CdInGaSe<sub>2</sub>Te<sub>2</sub> (space group C2), -2.4% uniaxial deformation along [001]; GGA-PBEsol (remark: doubtful); static dielectric constant κ: 12.4
K<sub>2</sub>AlF<sub>5</sub> (space group P4/mmm); r2SCAN+D3(BJ)-ATM; static dielectric constant κ: 5.0